{"compound": "bulk AlN (P63mc) in which tin occupies 2.78% of the aluminum positions (impurity density 1.3×10²¹ cm⁻³)", "system": "non-SOC calculation, ordered array of neutral impurities, host at its undoped r2SCAN lattice constants", "method": "TASK on r²SCAN geometries", "remark": "not checked against measurements", "mean energy of the minority-spin Sn p level in the conduction band (above the valence band edge) [eV]": 6.55, "bottom of the minority-spin Sn p level in the conduction band (above the valence band edge) [eV]": 6.30, "top of the minority-spin Sn p level in the conduction band (above the valence band edge) [eV]": 6.77, "filling of the minority-spin Sn p level in the conduction band [%]": 0.0, "share on Sn of the minority-spin Sn p level in the conduction band [%]": 30}